Simulation summary

| compound | symmetry | system | functional | on-site force constant of Ce along the softest direction [eV/Å²] | intermediate principal on-site spring constant k_mid of cerium [eV/Å²] | maximum principal value of the onsite force-constant tensor Φii of the cerium atom [eV/Å²] |
|---|---|---|---|---|---|---|
| rhombohedral indium gallium zinc oxide | R3m, rhombohedral | Ce at the Ga position (Ce_Ga), ordered cell, defect charge +1 | r2SCAN | 22.2 | 22.2 | 23.5 |